Formula; Symmetry; Theory; Result
AuInS2; R-3m, rhombohedral; MACE-MPA-0 (machine-learned potential); E_f -0.38 eV per atom
ScLu2AlO6; C2/m, monoclinic; MACE-MPA-0+D3(BJ) (machine-learned potential); "GH 45.71 GPa; E_VRH 126.3 GPa; Poisson's ratio from the Hill-averaged bulk and shear moduli 0.381; longitudinal sound velocity vl (polycrystalline) 5.530 km s⁻¹; polycrystalline transverse sound velocity 2.423 km s⁻¹; elastic Debye temperature θD 365.8 K"